Calculated properties

[rev-vdW-DF2//r²SCAN+rVV10] a-HfO2 with a surface OH coverage of 6.7 per nm², Hf(NO3)4 adsorbed on a full inhibitor layer of butanethiol (bound by BuSH + OH* → C4H9S* + H2O; 3.3 per nm²), 1.19 nm² cell (remark: not checked against measurements; includes a rearrangement of the surface; one patch of a glass that a learned potential made): molecular adsorption energy (negative if bound) = -0.95 eV